NiFe2S6 (space group Pnnm) by PBE => density 4.74 g/cm^3, formation energy ΔEcp relative to the most competing phases 44 meV per atom, cohesive energy (E_coh) 4.07 eV atom⁻¹, density of states at the Fermi energy 0.23 per eV per atom
LiAgI2 (space group No. 123) by r2SCAN => density 5.40 g/cm^3, cohesive energy (E_coh) 2.55 eV atom⁻¹
LuIrTe (space group No. 216) by PBE => density 12.01 g/cm^3, formation energy ΔEcp relative to the most competing phases 163 meV per atom, cohesive energy (E_coh) 5.47 eV atom⁻¹, density of states at the Fermi energy 0.07 per eV per atom
ScNiGa (space group No. 44), treated as non-magnetic by PBE => density 5.95 g/cm^3, cohesive energy (E_coh) 4.44 eV atom⁻¹, density of states at the Fermi energy 0.72 per eV per atom
Rb2NaAu3As2 (space group No. 166) by r²SCAN+rVV10 => density 7.32 g/cm^3, cohesive energy (E_coh) 3.05 eV atom⁻¹
Ni7O8 (space group No. 123) by r²SCAN+U => density 6.31 g/cm^3, formation energy ΔEcp relative to the most competing phases 45 meV per atom, density of states at the Fermi energy 0.27 per eV per atom
HfTaN3 (space group No. 63) by r2SCAN => density 12.10 g/cm^3, formation energy ΔEcp relative to the most competing phases 30 meV per atom, cohesive energy (E_coh) 7.26 eV atom⁻¹, density of states at the Fermi energy 0.03 per eV per atom
δ-Sb2Te by r²SCAN+D4 => density 6.41 g/cm^3, formation energy ΔEcp relative to the most competing phases 7 meV per atom, density of states at the Fermi energy 0.05 per eV per atom